First-principles data

compound, case, method, change in the cation's energy on relaxing from the neutral's geometry [eV]
gaseous RuBr4, name: ruthenium tetrabromide, ωB97M-V//ωB97X-D3(BJ), -0.04
gaseous FeCp(SiH3)(CO)2, name: dicarbonyl(cyclopentadienyl)(silyl)iron, ωB97M-V//ωB97X-D3(BJ), -0.56